{"formula": "Lu₃ScIn₄", "sg": "I4/mmm", "xc": "PET-MAD-S 1.6 (machine-learned potential)", "transverse speed of sound in a polycrystal [km/s]": 1.960, "elastic Debye temperature [K]": 224.2}
{"formula": "silicon diselenide", "sg": "I-42d", "case": "+2.4% biaxial strain in the (001) plane", "xc": "r²SCAN", "strain normal to the (001) plane [%]": -2.500}
{"formula": "Zn₅S₂Se₂Te", "sg": "R3m", "case": "-1.5% biaxial strain in the (10-10) plane", "xc": "r²SCAN", "lowest optical phonon at the zone centre (negative if imaginary) [cm⁻¹]": 34.75}
{"formula": "nickel disilicide", "sg": "Pnnm", "xc": "TM", "density of states within about 0.2 eV of the Fermi level [states/eV per atom]": 0.283}
{"formula": "Cd₂Zn₃S₂Te₃", "sg": "R3m", "case": "+2.4% biaxial strain in the (0001) plane", "xc": "GGA-PBEsol", "volume [Å³/atom]": 27.4}
{"formula": "Ca₂Zn₃Al", "sg": "Cm", "xc": "HSE", "formation energy [eV/atom]": -0.28}
{"formula": "CdPb3Ga4O10", "sg": "P1", "xc": "SevenNet-0 (machine-learned potential)", "remark": "without LO-TO splitting", "highest zone-center phonon frequency [cm-1]": 681}
{"formula": "Na₂MgZnAs₂", "sg": "P-4m2", "xc": "GAM", "formation energy [eV/atom]": -0.06}
{"formula": "Sr₂Sn", "sg": "Fm-3m", "xc": "GGA-PBEsol", "mean electron effective mass [m_e]": 0.49}
{"formula": "MnFe₂Ni", "sg": "I4/mmm", "xc": "PET-OMat-S (machine-learned potential)", "remark": "without LO-TO splitting", "highest zone-center phonon frequency [cm-1]": 265}
{"formula": "Ba₂Ca₂As₂O", "sg": "I4/mmm", "xc": "r²SCAN", "mean electron effective mass [m_e]": 0.24}
{"formula": "Al₂TeSe₄", "sg": "I4/m", "xc": "SOGGA", "remark": "doubtful: the k-points may have missed a band edge, or a crossing of bands", "mean electron effective mass [m_e]": 0.79}